DFT results

| Crystal | Space group | System | Functional | Remark | Result |
|---|---|---|---|---|---|
| 2H-niobium(IV) selenide | - | - | MVS | - | N(E) within ~0.4 eV of EF 0.696 states/eV per atom |
| InAuPd | #166 | - | HSE06 | doubtful: it includes the strain energy of another functional's geometry | formation energy per atom -0.37 eV/atom |
| Y3Zn2Al7 | C2/m | Zr substituting for Y (16-fold site), 1 in 9 | HSE06 | - | N(E) within ~0.4 eV of EF 0.319 states/eV per atom |
| Bi2Sb4Te9 | P3m1 | neutral Te vacancy (site 3 of 9), 45-atom cell, from the pure elements | rVV10 | - | energy of formation 1.62 eV |
| AuBi | - | (10-10) film, about 12 Å thick, with Sb for the outermost Bi | LDA | doubtful | N(E) within ~0.2 eV of EF 0.409 states/eV per atom |
| Sr2MgBi2 | Cmc21 | (110) surface, 18.8 Å film | PBEsol | - | surface energy γ 0.77 J/m² |
| Ti6CN2 | #136 | (001)-oriented surface, film thickness 18.2 Å | PBEsol | - | surface energy γ 2.99 J/m² |
| In2TeS | #160 | isolated sheet, 1L nanosheet | LDA | doubtful | EA 5.09 eV |
| CdTlNaTe2 | #12 | - | PBEsol | - | computed width of the largest electronic gap close to EF 1.040 eV; computed energy of the lowest unoccupied state relative to the highest occupied state 1.040 eV |
| La9In3N2 | P-3m1 | Sn substituting for In (site 2 of 2), 1 in 6 | PBEsol | - | N(E) within ~0.4 eV of EF 0.908 states/eV per atom |
| Rb2PdSSe | Cmc21 | neutral H interstitial, 30-atom cell | r²SCAN+D3(BJ)-ATM | - | M_tot per cell 1 Bohr magnetons; highest spin magnetic moment among all atomic sites 0.246 Bohr magnetons |
| Ag3Ca3AsSb2 | #189 | - | PBEsol | - | compression modulus 62 GPa |